DFT results

Task: estimate the DFT-PBEsol result for Al2SbAs (space group P-4m2).
Answer: lowest optical phonon at the zone centre (negative if imaginary) 73.58 cm⁻¹

Task: estimate the PBE+D3(BJ) result for In4TeSeS2 (space group R3m, #160) (remark: doubtful: the gap is so narrow that the bands may be inverted).
Answer: hole mass (harmonic mean over directions) 0.522 m_e

Task: estimate the HSEsol result for 15R-SiC (space group R3m) (+2.4% biaxial strain in the (0001) plane).
Answer: computed band gap 2.67 eV
Experimentally, unstrained SiC (15R, R3m) has a band gap of 3.05 eV (indirect, exciton gap).

Q: What does r²SCAN+rVV10 give for HfWO5 (space group I4mm, #107) (at 4 GPa)?
A: The computed smallest direct gap is 1.947 eV.

Q: What does PBE+D3(BJ) give for WMo2S6 (space group Cm, #8) (+0.75% uniaxial strain along [010])?
A: The energy relative to the unstrained cell is 0.612 meV/atom and the uniaxial stress, positive in tension is 1.625 GPa.

Q: What does vdW-DF-C09 give for Ge2SbScTe5 (space group P3m1, #156)?
A: The volume is 29.0 Å³ per atom.

Q: What does rigid-ion Morse (force field) give for ZrGe2SiO8 (space group Cmmm) (-1.6% biaxial strain in the (001) plane)?
A: The volume is 9.7 Å³ per atom.

Q: What does DFT (r2SCAN) give for a 2D form of TiVSnS6 (-2% biaxial strain in its plane)?
A: The work function is 5.91 eV.

Task: estimate the DFT (LDA) result for CoCu (space group P-3m1, #164) (remark: doubtful: it includes the strain energy of another functional's geometry).
Answer: energy relative to the P63/mmc order -92.44 meV/atom

Q: What does rev-vdW-DF2 give for SnSi2C3 (space group P3m1, #156)?
A: The volume is 12.7 Å³ per atom.

Q: What does DFT-PBE give for NbTaN2 (space group P-6m2, #187) (-1.5% biaxial strain in the (0001) plane, other dimensions held)?
A: The computed band gap is 0.00 eV.

Task: estimate the PET-MAD-S 1.6+D3(BJ) (machine-learned potential) result for Bi3SbTe6 (space group R3m, #160) (-1% biaxial strain in the (0001) plane).
Answer: volume 34.1 Å³ per atom

Task: estimate the DFT-PBE result for ScHf3 (space group P63/mmc, #194) (-0.8% uniaxial strain along [0001]).
Answer: volume 22.5 Å³ per atom

Task: estimate the GFN1-xTB (tight binding) result for wurtzite AlAs (space group P63mc, #186) (on the lattice of GaAs).
Answer: lowest optical phonon at the zone centre (negative if imaginary) 55.58 cm⁻¹

Task: estimate the BLYP result for CdZn4S5 (space group R3m).
Answer: formation energy -0.82 eV per atom

Task: estimate the DFT-PBE result for SmLa (space group R-3m, #166) (+0.75% uniaxial strain along [1-100]).
Answer: lattice constant a 3.751 Å, lattice constant c 18.45 Å, density 6.441 g/cm³, mean distance to the nearest neighbour 3.724 Å, shortest distance from Sm to its first shell of neighbours 3.724 Å and longest distance from Sm to its first shell of neighbours 3.760 Å

Q: What does DFT (r2SCAN) give for Na2Ni2F7 (space group Imma, #74)?
A: The largest spin moment on one atom is 1.890 μB.

Task: estimate the DFT-PBE result for LaTaO4 (space group P2/c, #13).
Answer: density 7.586 g/cm³, mean distance to the nearest neighbour 2.010 Å, lattice constant a 5.333 Å, lattice constant b 5.766 Å, lattice constant c 5.502 Å and β of the conventional cell 96.64 °

Task: estimate the PET-OMAD-S (machine-learned potential) result for LiZn2 (space group P6/mmm).
Answer: bulk modulus 60 GPa

Q: What does PET-OMat-S (machine-learned potential) give for Hf3CrC2N2 (space group P4mm, #99) (+0.5% biaxial strain in the (001) plane)?
A: The volume is 11.7 Å³ per atom.

Task: estimate the DFT (r2SCAN) result for chlorargyrite (AgCl) (started as P21/m).
Answer: static dielectric constant 10.9
As measured, it has a static permittivity of 12.3 (at 2 MHz).

Q: What does MACE-MPA-0+D3(BJ) (machine-learned potential) give for ZnMgFeH6 (space group F-43m, #216)?
A: The formation energy is -0.24 eV per atom.

Task: estimate the PBE0@PBE result for alpha-CdSO4 (-4.5% uniaxial strain along [001]).
Answer: computed band gap 5.66 eV

Task: estimate the DFT-PBEsol result for fluorite-type LaH2 (remark: without LO-TO splitting).
Answer: highest zone-center phonon frequency 965 cm⁻¹